Simulation summary

formula & symmetry & case & functional & remark & calculated band gap [eV] \\
\hline
Y₃Pd₂Zn & P3̄m1 & (101̄0) face, film thickness 8.5 Å & HSE06 & - & 0.0 \\
RhCu2 & P-3m1 & (0001) surface, 6.3 Å film & HSE12s & - & 0.0 \\
YAlO₃ & Pmc2₁ & (010) face, film thickness 11.3 Å & HSEsol & - & 5.2 \\
CsKPdH₂ & I4mm & (110) face, film thickness 9.0 Å & GGA-PBEsol & - & 1.3 \\
YbMn2Ge2 & I4/mmm & - & HISS & - & 0.0 \\
Ca₂Mg₃Au₂Ga & Cm & (010) face, film thickness 10.9 Å & HSE06 & - & 0.0 \\
Mg₃PtGa₃Ge₂ & P6̄2m & (101̄0) face, film thickness 5.8 Å & r²SCAN & - & 0.0 \\
MgLaZn₂In & I4̄m2 & (100) face, film thickness 6.6 Å & GGA-PBEsol & - & 0.0 \\
OsBiSe & P2₁/c & (010) face, film thickness 12.8 Å & GGA-PBEsol & - & 0.2 \\
RbNaTlBi & - & slab model of the (112̄0) surface, about 11 Å thick, orientation given in the ordered crystal's axes, with lithium in place of the outermost sodium & HSE06 & - & 1.0 \\
Ba₄Ag₂N & P2₁/m & (010) face, film thickness 3.8 Å & r²SCAN & - & 0.0 \\
ordered Cd₀.₇₅Hg₀.₂₅S & Pm & - & WC & - & 0.7 \\
Rb₂TeBr₄I₂ & I4/m & (101) face, film thickness 6.4 Å & GW (G₀W₀@PBEsol) & - & 4.4 \\
CdBr₂ & R3̄m & free-standing 2D crystal, 4-layer-thick film & HSE06+D3 & - & 4.2 \\
NaCu₃ZrTeSeS₂ & Cm & - & LDA & - & 1.2 \\
Y₄ScSb₅ & I4/m & (100) face, film thickness 4.8 Å & GGA-PBEsol & doubtful: the gap is so narrow that the bands may be crossed or inverted & 0.1 \\
Cu₃AgBr₂Cl₆ & Cm & - & HSE06+D3(BJ) & doubtful: a missing or small moment may come from starting with too little spin, or none & 0.0 \\
MoRuNi & - & slab model of the (010) surface, about 8 Å thick, orientation given in the ordered crystal's axes, with copper in place of the outermost nickel & HISS & - & 0.0 \\
Li₂HfCl₆ & R3̄ & free-standing 2D crystal, 3-layer-thick film & HISS & - & 6.3 \\
MgCdHgS₃ & - & slab model of the (010) surface, ~8 Å thick ({100} of the parent tetragonal lattice) & HISS & - & 2.9 \\
Ca6S2OCl6 & P-31m & - & HSE06+D3 & - & 5.1 \\
Y2Pt3Cu & P63/mmc & (10-10) surface, 9.4 Å film & optB88-vdW & - & 0.0 \\
La2Ru2Al & Immm & (100) surface, 4.0 Å film & HSE06 & - & 0.0 \\
ZrTa₃Pt₂Ge₄ & Cm & - & vdW-DF3-opt2 & - & 0.0 \\
In5GaP6 & C2 & (100) surface, 18.5 Å film & HSE06 & - & 1.7 \\
YCo4Sn6 & I-42m & (001) surface, 9.3 Å film & r2SCAN+rVV10 & - & 0.0 \\
TaRh₂Al & P4/mmm & (110) face, film thickness 10.2 Å & HSE03 & - & 0.0 \\
FrNbF₆ & R3̄ & - & HSEsol & - & 7.5 \\
ScAuIn & P63/mmc & - & GGA-PBEsol & - & 0.0 \\
ordered Ba₂Sn₀.₅Ge₀.₅O₄ & Pm & - & HSE06 & - & 4.4 \\
BaHfF₆ & Cmme & - & Hartree-Fock & - & 19.2 \\
Zr4S7Se & Cm & sheet, 2 layers & LDA & - & 0.8 \\